First-principles data

formula & system & theory & remark & H$_{rel}$ (298 K, separated reactants as zero) [kJ/mol] \\
\hline
the reactant complex of the gas-phase oxidative addition Rh(CH2CHCH2)(CO) + NH3 → RhH(CH2CHCH2)(NH2)(CO) & singlet & r2SCAN-D4//ωB97X-D3(BJ) & not checked against measurements & -123.5 \\